First-principles data

compound & space group & case & functional & remark & isotropic ¹¹⁹Sn hyperfine coupling a [MHz] & axial ¹¹⁹Sn hyperfine coupling b (A∥ = a + 2b) [MHz] \\
\hline
rutile tin dioxide & P4$_{2}$/mnm & point defect Cu$_{Sn}$, charge 0, spin 3/2, about C2v symmetry, nucleus: Sn with 6 O at 2.05 to 2.09 Å, 3.15 Å from the atom with the most spin, mean of 2 alike & HSE & the ground state is unsure; the isotropic part lacks core polarization & 71.9 & -1.13 \\